DFT results

- monoclinic Pb₂MnInBr₈ (P2/m, #10): r2SCAN+U+rVV10 net magnetic moment μ 0.00 μ_B/atom
- triclinic Cu₂NiIrO₆ (P1, #1): r2SCAN+U net magnetic moment μ 0.00 μ_B/atom
- monoclinic Fr₂Fe₃F₈ (C2/m, #12): r2SCAN+U net magnetic moment μ 0.92 μ_B/atom
- orthorhombic CoRuIr₄ (Cmc2₁, #36): r2SCAN meta-GGA net magnetic moment μ 0.00 μ_B/atom
- monoclinic C₁₀H₁₂CuN₆S₂ (P2₁/c, #14): r2SCAN+rVV10 net magnetic moment μ 0.03 μ_B/atom
- monoclinic K₂BaNpTe₄ (P2/m, #10): r2SCAN+rVV10 net magnetic moment μ 0.00 μ_B/atom
- monoclinic FrV₂Br₆ (C2/m, #12): r2SCAN+U+rVV10 net magnetic moment μ 0.56 μ_B/atom
- Cr2Ti2O7 (C2/m): r2SCAN+U net magnetic moment μ 0.00 μ_B/atom